Computed values

- amorphous SiO2 with 4.1 OH per nm², reaction O-H* + SiMe3(NC4H8) → O-SiMe3* + pyrrolidine (first ligand exchange), 1.45 nm² cell: ωB97M-V//r²SCAN+rVV10 with a CCSD(T) cluster correction (remark: not checked against measurements; one patch of a glass that a learned potential made) adsorption energy of the reactant before it reacts (negative values mean binding) -1.16 eV, energy of reaction between isolated reactants and isolated products -0.98 eV, energy of the adsorbed products relative to the separated reactants, before desorption -1.87 eV, E$_{des}$ (product) 0.89 eV
- amorphous 4:2:3 indium-gallium-zinc oxide, O atom (bonded to 2 In and 2 Zn; 2.66 Å from the defect) at interstitial H (charge -1; as H on metal; nearest metals In at 1.9 Å, In at 1.9 Å, Ga at 2.8 Å, Ga at 2.9 Å and In at 3.2 Å): LAK on r²SCAN geometries (remark: such values missed their lab check; a learned potential made the glass; usually not the lowest form at this charge) ¹⁷O quadrupolar coupling constant C_Q 2.42 MHz
- ZB ZnO containing 4.17% lithium and 4.17% gallium (cation basis), fully relaxed, single Zn$_{44}$Li$_2$Ga$_2$O$_{48}$ SQS: r²SCAN+rVV10 (remark: not checked against measurements) total energy difference with respect to the wurtzite phase 25.2 meV per formula unit
- pristine Mo(110), MoOCl4 adsorbed on a full inhibitor layer of butanal (bound by butanal → C4H7O* + ½ H2; 5.9 per nm²), A = 1.54 nm², P = 10 Pa: transition-state theory on optB88-vdW//r²SCAN+rVV10 (remark: not checked against measurements; each molecule is taken to wait as the bound ion; the adsorbed precursor is ionized, so this holds only at about one per cell; with estimated vibrations) log10 of the fractional coverage of physisorbed or chemisorbed intact molecules in equilibrium with the gas at 400 °C, not counting reactions -0.1
- one Al atom on free-standing nanoporous graphene with a pore made by removing one carbon hexagon, its 6 rim atoms replaced by O, adsorbed state, relaxed: r²SCAN+rVV10 (remark: this method missed its lab check) distance of the atom from the monolayer mid-plane 0.02 Å
- indium gallium oxide (amorphous, 3 In per 1 Ga), O atom (bonded to 2 In and 1 Ga; to 3 In and 1 Ga without the defect; 2.48 Å from the defect) at an O vacancy (charge +2; the missing O was bonded to 3 In and 1 Ga; nearest metals In at 2.4 Å, In at 2.4 Å, In at 2.7 Å, Ga at 3.0 Å and Ga at 3.5 Å): r²SCAN (remark: such values missed their lab check; a learned potential made the glass; includes a lasting rearrangement of the glass; the sign means little, as η is near 1) ¹⁷O quadrupolar coupling constant C_Q 4.60 MHz, quadrupolar asymmetry 0.93
- gaseous SiF3(OAc)⁺, doublet, cation of: (acetato)trifluorosilane: ωB97X-D3(BJ) Hirshfeld charge q(Si) 0.77 e, Hirshfeld partial charge on each fluorine atom -0.14 e, Hirshfeld charge on the acetato ligand 0.63 e, Si Hirshfeld spin population 0.01, Hirshfeld spin population per F atom 0.00, Hirshfeld spin population on the acetato ligand 0.99
- amorphous Al$_2$O$_3$ with 7.2 OH per 100 Å² of surface, reaction [C8H17S]* + MoO2Cl2 → Cl* + [C8H17S]MoO2Cl at a full inhibitor layer of 1-octanethiol (bound by OctSH + OH* → C8H17S* + H2O; 4.5 per nm²), less one molecule per cell,, A = 1.11 nm², P = 10 Pa: transition-state theory on optB88-vdW//r²SCAN+rVV10 (remark: not checked against measurements; from a constrained structure, not a true saddle; one patch of a glass that a learned potential made; the slab has a lower form; the true top may be higher; with estimated vibrations) log10(r$_{net}$ / s⁻¹) per site at 250 °C, competing reactions neglected -2.8, log10(r$_{net}$ / s⁻¹) per site at 400 °C, competing reactions neglected -0.8, log10(r$_{net}$ / s⁻¹) per site at 550 °C, competing reactions neglected 0.4